Calculated properties

Formula, Symmetry, Theory, Real relative permittivity (n² − k²) at 633 nm, Imaginary part of the dielectric function at 633 nm
MnRuTa₆, "I4/mmm, No. 139", r2SCAN, -0.10, 24
Zr4RhPt, Cmmm, r2SCAN, -7.4, 29
CaAuZn2Si, I4mm, r2SCAN, 9.4, 17
AgBa₂NRu, "P4/mmm, No. 123", r2SCAN+rVV10, -3.8, 12
In₃La₇, "Immm, No. 71", r2SCAN, -6.5, 26
Ir₅TaTi₄, "P4/mmm, No. 123", r2SCAN, 16, 27
Ca₆PtSr₂, "Fm-3m, No. 225", r2SCAN, -8.0, 6.6
AgSeTe₂, "R3m, No. 160", r2SCAN+rVV10, -34, 24
AlPt₂Y, "Pnma, No. 62", r2SCAN, 2.5, 25
YRh3Si2, Imma, r2SCAN, 2.6, 22
GeIrLaN, "P4/nmm, No. 129", r2SCAN, 8.3, 6.1
ZrTiMn2, P4/mmm, r2SCAN, -0.32, 11